Computed values

With r²SCAN+rVV10, we obtain for the band of the twist of BH2 bonded to Ge and Si (mixed with the Ge-B stretch of BH2 bonded to Ge and Si; one mode per cell) at the reacting site after the step BH3(g) + H* → BH2* + H2(g) (at a surface Ge atom next to Si) on H-covered Si(001)-2×1 (2.4 nm² cell) (remark: not checked against measurements; the product may have lower forms) an IR intensity per cell with the field normal to the surface of 0.0 km/mol. Calculations on the band of the Mo-O stretch of O bonded to Mo (the lower in wavenumber of 2 such; one mode per cell) at the reacting site after the step O-SiMe3* + MoO2Cl2 → O-MoO2Cl* + SiMe3Cl (earlier: SiMe3(NMe2) binds at O-H and loses NMe2 as HNMe2) on α-cristobalite SiO2(101) with 4.9 single silanols per nm² (1.6 nm² cell) with r²SCAN+rVV10 (remark: not checked against measurements; the product may have lower forms) yield an IR intensity per cell with the field normal to the surface of 32 km/mol. With GGA-PBEsol, we obtain for the band of the antisymmetric C-H stretch of CH3 bonded to Ga (2 modes per cell) at the reacting site before the step AlMe2* → AlMe* + Me* (earlier: AlMe3 monomer dissociates at its bond to Me) on bare amorphous InGaZnO4 (1.2 nm² cell) (remark: not checked against measurements; one small patch, and a learned potential made the glass; rough, from few k-points) an in-plane infrared intensity I_x + I_y per cell of 8.2 km/mol. Calculations on the band of the Si-N stretch of NH2 bonded to Si (mixed with the motion of the slab's own bonds; 2 modes per cell) at the reacting site after the step N-H* + Ru(EtCp)(dmpd) → N-Ru(EtCp)* + Hdmpd (dmpd = 2,4-dimethylpentadienyl) on β-Si3N4(0001) with 6.0 NH2/nm² and 6.0 NH/nm² (1.5 nm² cell) with r²SCAN+rVV10 (remark: not checked against measurements; the product may have lower forms) yield an IR intensity per cell with the field normal to the surface of 15 km/mol. Calculations on the band of the in-plane vibration of H bonded to three Ru (mixed with the up-and-down vibration of H bonded to three Ru; the higher in wavenumber of 2 such; 3 modes per cell) at the reacting site before the step SiH2* → SiH* + H* (earlier: SiH4 dissociates at its bond to H, then the fragment gives H to the face) on bare ruthenium (0001) substrate (1.0 nm² cell) with GGA-PBEsol (remark: not checked against measurements; one H had left the Si atom beforehand, which the equation doesn't show) yield an IR intensity per cell with the field normal to the surface of 1.5 km/mol. With GGA-PBEsol, we obtain for the band of the symmetric C-H stretch of CH3 bonded to O (2 modes per cell) at the reacting site after the step O-H* + SiPh(OMe)3 → O-SiPh(OMe)2* + MeOH on hydroxyl-covered (0001) face of alpha-Al2O3 with 15.3 bridged OH groups/nm² (1.4 nm² cell) (remark: not checked against measurements; the product may have lower forms) an IR intensity per cell with the field normal to the surface of 50 km/mol.